{"compound": "MgLiNa₂B₆C₆", "space_group": "P312, No. 149", "method": "DFT (PBEsol)", "net spin moment [μ_B/atom]": 0.0}
{"compound": "SnMgAg₂Te₄", "space_group": "I4̄, No. 82", "method": "DFT (r2SCAN)", "net spin moment [μ_B/atom]": 0.0}
{"compound": "Sn₂ZnCl₆", "space_group": "P1, No. 1", "method": "DFT (r2SCAN)", "net spin moment [μ_B/atom]": 0.0}
{"compound": "Nb₃Bi₂Te₅", "space_group": "P1, No. 1", "method": "r2SCAN+rVV10", "net spin moment [μ_B/atom]": 0.0}
{"compound": "Mg₂Zn₅Al₂Br₄Cl₂O₁₄H₁₄F₄", "space_group": "P1̄, No. 2", "method": "r2SCAN+rVV10", "net spin moment [μ_B/atom]": 0.0}
{"compound": "CuAsTeSe", "space_group": "Pnma", "method": "hybrid DFT (HSE06)", "net spin moment [μ_B/atom]": 0.0}
{"compound": "BiIn₃Rb₃Sb₂", "space_group": "P4/nmm, No. 129", "method": "r2SCAN+rVV10", "net spin moment [μ_B/atom]": 0.0}
{"compound": "wurtzite ZnTe", "space_group": "P6₃mc, No. 186", "method": "HSE06+D3", "net spin moment [μ_B/atom]": 0.0}
{"compound": "Nb₂Ba₄O₉", "space_group": "P321, No. 150", "method": "DFT (r2SCAN)", "net spin moment [μ_B/atom]": 0.0}
{"compound": "Pa2SnN2", "space_group": "I4/mmm", "method": "DFT (r2SCAN)", "net spin moment [μ_B/atom]": 0.0}
{"compound": "Zn₃MgO₄", "space_group": "Pmn2₁, No. 31", "method": "DFT (r2SCAN)", "net spin moment [μ_B/atom]": 0.0}
{"compound": "ScB2C2", "space_group": "P4/mbm", "method": "DFT (r2SCAN)", "net spin moment [μ_B/atom]": 0.0}
{"compound": "Pd3S4", "space_group": "Pm-3n", "method": "DFT (r2SCAN)", "remark": "the magnetic order is undecided", "net spin moment [μ_B/atom]": 0.3}
{"compound": "Cd₃HgGeTe₆", "space_group": "Cc, No. 9", "method": "hybrid DFT (HSE06)", "net spin moment [μ_B/atom]": 0.0}
{"compound": "TiSiO₄", "space_group": "I4₁/a, No. 88", "method": "r2SCAN+U", "net spin moment [μ_B/atom]": 0.0}
{"compound": "SnZrSi₂Se₆", "space_group": "R3, No. 146", "method": "r2SCAN+rVV10", "net spin moment [μ_B/atom]": 0.0}
{"compound": "ZnCdSb₄O₈", "space_group": "P2, No. 3", "method": "r2SCAN+rVV10", "net spin moment [μ_B/atom]": 0.0}
{"compound": "Hg₂BaTe₃", "space_group": "P6̄2m, No. 189", "method": "r2SCAN+rVV10", "net spin moment [μ_B/atom]": 0.0}
{"compound": "γ-TeO₂", "space_group": "P2₁2₁2₁, No. 19", "method": "DFT (r2SCAN)", "net spin moment [μ_B/atom]": 0.0}
{"compound": "PbCa₂S₃", "space_group": "P3̄m1, No. 164", "method": "r2SCAN+rVV10", "net spin moment [μ_B/atom]": 0.0}
{"compound": "Rb₂₁Ge₅O₄", "space_group": "I4̄, No. 82", "method": "DFT (PBEsol)", "net spin moment [μ_B/atom]": 0.0}
{"compound": "CoNi4Zn2Si8", "space_group": "I4/m", "method": "DFT (r2SCAN)", "net spin moment [μ_B/atom]": 0.0}
{"compound": "Al₃Zr₅", "space_group": "I4/mcm, No. 140", "method": "DFT (r2SCAN)", "remark": "the magnetic order is undecided", "net spin moment [μ_B/atom]": 0.3}
{"compound": "Li3Mn3Ge2", "space_group": "P-4m2", "method": "DFT (r2SCAN)", "net spin moment [μ_B/atom]": 0.0}